Computed values

2H-tungsten disulfide, Ta(W) by DD-RSH-CAM => r_min(Ta–S), charge state q = 0 2.42 angstrom, displacement of Ta from the lattice site in charge state 0 0.01 angstrom, r_min(Ta–S), charge state q = -1 2.43 angstrom, displacement of Ta from the lattice site in charge state -1 0.02 angstrom
zinc-blende CdS [F-43m], interstitial Ta by r2SCAN meta-GGA (remark: this charge state isn't settled) => r_min(Ta–S), charge state q = +3 2.29 angstrom